{"formula": "CaCN₂", "sg": "R3̄m", "xc": "AFQMC on cohesion (against r2SCAN)", "AFQMC correction to E_coh [eV per atom]": -0.13}
{"formula": "MnTeO4", "sg": "I41md", "xc": "HSE", "bandgap calculated with the HSE06 hybrid functional [eV]": 0.00}